DFT results

According to r²SCAN ΔSCF on r²SCAN+rVV10 geometries, a Cl atom (bonded to Si; accepting 2 H bonds from N; one of 2 alike) of intact adsorbed SiCl4 on AlN(10-10) surface with every topmost Al capped by one NH2 and every topmost N by one H (surface concentration Γ = 1.08 nm⁻²) (remark: its lab check passed, but had no case like this) has a Cl 2p3/2 binding energy (referenced to the vacuum level of the adsorbate-free surface, calibrated to one measured line) of 202.45 eV.
According to HSE06 ΔSCF on r²SCAN+rVV10 geometries, a Cl atom (bonded to Si; one of 2 alike) of intact adsorbed SiCl2 on (0001) face of low quartz (α-SiO2), terminated by geminal silanols at 9.7 per nm² (surface concentration Γ = 0.70 nm⁻²) (remark: its lab check passed, but had no case like this) has a Cl 2p3/2 binding energy (referenced to the vacuum level of the adsorbate-free surface, calibrated to one measured line) of 204.49 eV.